formula & symmetry & system & functional & remark & result \\
\hline
cubic CsPbCl3 & Pm-3m & - & DFT-PBE & - & calculated band-gap energy 2.2 eV \\
Pr$_{3}$CdC & Pm$\bar{3}$m & in the unit cell of Pr$_{3}$AlC & DFT-r2SCAN & - & density of states N(E) averaged over approximately E$_{F}$ ± 0.2 eV 3.026 states/eV per atom; spin polarisation near the Fermi level 74.84 %; largest atomic spin magnetic moment 2.104 μ_B \\
CeCrAsS & P4/nmm & - & DFT-PBEsol & - & magnetic moment per atom 0.0 μB/atom \\
MgGdGa & P$\bar{6}$2m & - & DFT-r2SCAN & doubtful & density of states N(E) averaged over approximately E$_{F}$ ± 0.2 eV 0.265 states/eV per atom; spin polarisation near the Fermi level 24.24 % \\
HgZnSSe & P4/mmm & - & DFT-r2SCAN & - & mass per unit volume 7.765 g/cm³; average nearest-neighbor distance ⟨d$_{NN}$⟩ 2.712 Å; lattice constant a 3.835 Å; c-axis lattice parameter 5.482 Å; average of the 6 shortest interatomic distances from the Hg site 2.721 Å \\
AgCuMn$_{2}$As$_{2}$ & Pm & -1.5% strain applied along the [100] axis & DFT-PBE & - & magnetic moment per atom 0.0 μB/atom \\
Pt$_{2}$GaSb & Pmn2$_{1}$ & - & TPSS & doubtful: it includes the strain energy of another functional's geometry & E$_{f}$ -0.5 eV/atom \\
beta-silicon nitride & - & (0001) in-plane biaxial strain of +2%, no out-of-plane cell relaxation & GFN1-xTB (tight binding) & - & hole eff. mass (directional harmonic avg.) 1.805 mₑ; total energy per atom referenced to zero strain 13.04 meV atom⁻¹; mean biaxial stress (tension positive) 8.830 GPa \\
NbMoS$_{4}$ & - & nanosheet, in-plane uniaxial ε = +1%, ⊥ shortest lattice translation & DFT-PBEsol & - & resulting in-plane strain in the transverse direction -0.254 % \\
ZrTi$_{2}$Cd$_{2}$Sn$_{2}$ & Fmmm & - & PET-MAD-S 1.6 (machine-learned potential) & - & VRH shear modulus G 47.38 GPa; modulus of elasticity (Hill average) 121.8 GPa \\
TiSiC2 & Cm & +1.6% biaxial strain in the (001) plane, other dimensions held & HSEsol & - & calculated minimum direct band gap 1.655 eV \\
PbZnSeTe & R3m & - & DFT-r2SCAN & doubtful & hole eff. mass (directional harmonic avg.) 0.552 mₑ \\